| Formula | Space group | Functional | Result |
|---|---|---|---|
| NaCd2AlSe4 | #121 | r²SCAN+rVV10 | field gradient Vzz (Na) 1.03 ×10²¹ V/m²; field gradient's asymmetry (Na) 0.00; quadrupole coupling size (Na) 2.58 MHz; highest NQR line (Na) 1.29 MHz; field gradient Vzz (Cd) 3.65 ×10²¹ V/m²; field gradient's asymmetry (Cd) 0.00 |
| C16 Zr2Fe | - | r2SCAN | field gradient Vzz (Zr) -9.21 ×10²¹ V/m²; field gradient's asymmetry (Zr) 0.27; quadrupole coupling size (Zr) 39.2 MHz; highest NQR line (Zr) 11.6 MHz; field gradient Vzz (Fe) -3.23 ×10²¹ V/m²; field gradient's asymmetry (Fe) 0.00 |
| CaBi2PdO6 | #146 | r2SCAN | field gradient Vzz (Ca) 1.66 ×10²¹ V/m²; field gradient's asymmetry (Ca) 0.00; quadrupole coupling size (Ca) 1.64 MHz; highest NQR line (Ca) 0.350 MHz |
| Ba2Zn3Al4Sn | #115 | r2SCAN | field gradient Vzz (Ba) -4.05 ×10²¹ V/m²; field gradient's asymmetry (Ba) 0.93; quadrupole coupling size (Ba) 23.1 MHz; highest NQR line (Ba) 13.1 MHz; field gradient Vzz (Sn) -12.2 ×10²¹ V/m²; field gradient's asymmetry (Sn) 0.00 |
| KTi3Bi5 | #191 | r²SCAN+rVV10 | field gradient Vzz (K) 0.36 ×10²¹ V/m²; field gradient's asymmetry (K) 0.00; quadrupole coupling size (K) 0.518 MHz; highest NQR line (K) 0.259 MHz; field gradient Vzz (Ti) -6.06 ×10²¹ V/m²; field gradient's asymmetry (Ti) 0.41 |
| Ba3Pd4Zn4 | #217 | r2SCAN | field gradient Vzz (Ba) -14.6 ×10²¹ V/m²; field gradient's asymmetry (Ba) 0.00; quadrupole coupling size (Ba) 83.4 MHz; highest NQR line (Ba) 41.7 MHz; field gradient Vzz (Pd) -6.66 ×10²¹ V/m²; field gradient's asymmetry (Pd) 0.00 |
| BaMg6Zn3 | #11 | r2SCAN | field gradient Vzz (Ba) 4.84 ×10²¹ V/m²; field gradient's asymmetry (Ba) 0.88; quadrupole coupling size (Ba) 27.6 MHz; highest NQR line (Ba) 15.5 MHz |
| PrMgNi4 | F-43m | r2SCAN | field gradient Vzz (Pr) 0.00 ×10²¹ V/m²; field gradient Vzz (Mg) 0.00 ×10²¹ V/m²; field gradient Vzz (Ni) -1.57 ×10²¹ V/m²; field gradient's asymmetry (Ni) 0.00; quadrupole coupling size (Ni) 6.14 MHz; highest NQR line (Ni) 3.07 MHz |
| Li2CaHfCl8 | #2 | r²SCAN+rVV10 | field gradient Vzz (Li) 0.082 ×10²¹ V/m²; field gradient's asymmetry (Li) 0.24; quadrupole coupling size (Li) 0.079 MHz; highest NQR line (Li) 0.040 MHz; field gradient Vzz (Ca) -2.94 ×10²¹ V/m²; field gradient's asymmetry (Ca) 0.89 |
| BaFeBP2O9 | P-1 | r²SCAN+U | field gradient Vzz (Ba) 7.32 ×10²¹ V/m²; field gradient's asymmetry (Ba) 0.77; quadrupole coupling size (Ba) 41.8 MHz; highest NQR line (Ba) 22.9 MHz; field gradient Vzz (Fe) -12.0 ×10²¹ V/m²; field gradient's asymmetry (Fe) 0.12 |
| lithium ytterbium oxide | #141 | r2SCAN | field gradient Vzz (Li) 0.23 ×10²¹ V/m²; field gradient's asymmetry (Li) 0.55; quadrupole coupling size (Li) 0.220 MHz; highest NQR line (Li) 0.115 MHz; field gradient Vzz (O) -2.10 ×10²¹ V/m²; field gradient's asymmetry (O) 0.35 |
| EuTiSbO6 | #149 | r2SCAN | field gradient Vzz (Ti) 1.64 ×10²¹ V/m²; field gradient's asymmetry (Ti) 0.01; quadrupole coupling size (Ti) 9.77 MHz; highest NQR line (Ti) 2.09 MHz; field gradient Vzz (Sb) 2.46 ×10²¹ V/m²; field gradient's asymmetry (Sb) 0.00 |
| Sc2MnSnC | #123 | r2SCAN | field gradient Vzz (Sc) -9.49 ×10²¹ V/m²; field gradient's asymmetry (Sc) 0.06; quadrupole coupling size (Sc) 50.5 MHz; highest NQR line (Sc) 10.8 MHz; field gradient Vzz (Mn) -13.3 ×10²¹ V/m²; field gradient's asymmetry (Mn) 0.10 |
| Zr5VRu4 | #123 | r2SCAN | field gradient Vzz (V) 4.36 ×10²¹ V/m²; field gradient's asymmetry (V) 0.00; quadrupole coupling size (V) 5.48 MHz; highest NQR line (V) 1.17 MHz |
| C4H6N11NaO2 | C2/c | r²SCAN+rVV10 | field gradient Vzz (Na) 1.05 ×10²¹ V/m²; field gradient's asymmetry (Na) 0.22; quadrupole coupling size (Na) 2.64 MHz; highest NQR line (Na) 1.33 MHz; field gradient Vzz (O) -13.9 ×10²¹ V/m²; field gradient's asymmetry (O) 0.82 |
| KAgZnBr4 | #11 | r²SCAN+rVV10 | field gradient Vzz (Zn) 1.78 ×10²¹ V/m²; field gradient's asymmetry (Zn) 0.57; quadrupole coupling size (Zn) 5.25 MHz; highest NQR line (Zn) 1.49 MHz |
| Y3Pt8In | #160 | r2SCAN | field gradient Vzz (In) -2.09 ×10²¹ V/m²; field gradient's asymmetry (In) 0.00; quadrupole coupling size (In) 39.0 MHz; highest NQR line (In) 6.50 MHz |
| Eu(OH)At | #62 | r2SCAN | field gradient Vzz (At) 7.89 ×10²¹ V/m²; field gradient's asymmetry (At) 0.03 |
| RbPbCrCl6 | P312 | r²SCAN+U+rVV10 | field gradient Vzz (Rb) -1.40 ×10²¹ V/m²; field gradient's asymmetry (Rb) 0.00; quadrupole coupling size (Rb) 4.53 MHz; highest NQR line (Rb) 2.27 MHz; field gradient Vzz (Pb) 10.7 ×10²¹ V/m²; field gradient's asymmetry (Pb) 0.01 |
| CoZn | #129 | r2SCAN | field gradient Vzz (Co) 1.30 ×10²¹ V/m²; field gradient's asymmetry (Co) 0.00; quadrupole coupling size (Co) 13.2 MHz; highest NQR line (Co) 2.83 MHz; field gradient Vzz (Zn) 0.29 ×10²¹ V/m²; field gradient's asymmetry (Zn) 0.00 |
| BiNbF10 | #2 | r²SCAN+rVV10 | field gradient Vzz (Bi) -23.2 ×10²¹ V/m²; field gradient's asymmetry (Bi) 0.84; quadrupole coupling size (Bi) 236 MHz; highest NQR line (Bi) 37.0 MHz; field gradient Vzz (Nb) -13.5 ×10²¹ V/m²; field gradient's asymmetry (Nb) 0.39 |
| Ba3Ir2NbO9 | P63/mmc | r2SCAN | field gradient Vzz (Nb) 1.87 ×10²¹ V/m²; field gradient's asymmetry (Nb) 0.00; quadrupole coupling size (Nb) 14.5 MHz; highest NQR line (Nb) 2.41 MHz |
| Cm4Rh3Cu | #25 | r2SCAN | field gradient Vzz (Cu) 4.71 ×10²¹ V/m²; field gradient's asymmetry (Cu) 0.29; quadrupole coupling size (Cu) 25.0 MHz; highest NQR line (Cu) 12.7 MHz |
| Ta2MoCr | #123 | r2SCAN | field gradient Vzz (Mo) 0.27 ×10²¹ V/m²; field gradient's asymmetry (Mo) 0.00; quadrupole coupling size (Mo) 0.144 MHz; highest NQR line (Mo) 0.043 MHz; field gradient Vzz (Cr) -1.04 ×10²¹ V/m²; field gradient's asymmetry (Cr) 0.00 |
| BaMgPdAg | #160 | r2SCAN | field gradient Vzz (Ag) 8.99 ×10²¹ V/m²; field gradient's asymmetry (Ag) 0.00 |
| BaC4O4 | I4/mcm | r2SCAN | field gradient Vzz (Ba) 6.77 ×10²¹ V/m²; field gradient's asymmetry (Ba) 0.00; quadrupole coupling size (Ba) 38.6 MHz; highest NQR line (Ba) 19.3 MHz; field gradient Vzz (C) 3.70 ×10²¹ V/m²; field gradient's asymmetry (C) 0.53 |
| YCuOS | Pmmn | r2SCAN | field gradient Vzz (O) -0.92 ×10²¹ V/m²; field gradient's asymmetry (O) 0.45; quadrupole coupling size (O) 0.570 MHz; highest NQR line (O) 0.165 MHz; field gradient Vzz (S) 1.15 ×10²¹ V/m²; field gradient's asymmetry (S) 0.42 |
| Mg3(BO3)F3 | #176 | r2SCAN | field gradient Vzz (Mg) 0.82 ×10²¹ V/m²; field gradient's asymmetry (Mg) 0.35; quadrupole coupling size (Mg) 3.93 MHz; highest NQR line (Mg) 1.15 MHz; field gradient Vzz (B) 2.84 ×10²¹ V/m²; field gradient's asymmetry (B) 0.00 |
| Sr8As5S | #82 | r²SCAN+rVV10 | field gradient Vzz (S) 1.95 ×10²¹ V/m²; field gradient's asymmetry (S) 0.00; quadrupole coupling size (S) 3.28 MHz; highest NQR line (S) 1.64 MHz |
| YMg2Ag4Zn | #166 | r2SCAN | field gradient Vzz (Zn) 0.33 ×10²¹ V/m²; field gradient's asymmetry (Zn) 0.00; quadrupole coupling size (Zn) 0.988 MHz; highest NQR line (Zn) 0.296 MHz |
| Fe2B3 | #194 | r2SCAN | field gradient Vzz (Fe) -1.33 ×10²¹ V/m²; field gradient's asymmetry (Fe) 0.42 |
| KTlCdGeTe4 | #23 | r²SCAN+rVV10 | field gradient Vzz (K) -0.84 ×10²¹ V/m²; field gradient's asymmetry (K) 0.99; quadrupole coupling size (K) 1.23 MHz; highest NQR line (K) 0.706 MHz; field gradient Vzz (Tl) -7.44 ×10²¹ V/m²; field gradient's asymmetry (Tl) 0.02 |